Simulation summary

Ag₂Cs₃I (P4/mmm, #123) by vdW-DF2 -> B_0 10 GPa